Crystal	System	Functional	Remark	Core-level Zn 2p binding-energy shift (relative to its element's mean in the defect-free film) [eV]
amorphous Ga-Zn oxide (Ga:Zn = 1:1)	Zn atom (neighbours O at 1.94, 1.95 and 2.13 Å; H at 1.64 Å; nearest metal Ga at 2.99 Å; 1.64 Å from the defect) at interstitial H (charge -1; as H on metal; nearest metals Zn at 1.6 Å, Zn at 1.6 Å, Ga at 2.7 Å, Ga at 3.0 Å and Ga at 3.4 Å)	r2SCAN ΔSCF	not checked against measurements; a learned potential made the glass; usually not the lowest form at this charge; includes a lasting rearrangement of the glass; without the cell's charged background, about 0.2 eV higher per unit of positive charge	0.24